{"compound": "rhombohedral Fe2Sn(PO4)3", "space_group": "R-3c, no. 167", "method": "r2SCAN + SOC", "magnetic anisotropy constant K [MJ/m³]": -0.048, "MCA energy [meV per magnetic atom]": -0.034}
{"compound": "orthorhombic intermetallic Zr2CoIr", "space_group": "Amm2, no. 38", "method": "r2SCAN + SOC", "magnetic anisotropy constant K [MJ/m³]": 1.56, "MCA energy [meV per magnetic atom]": 0.68}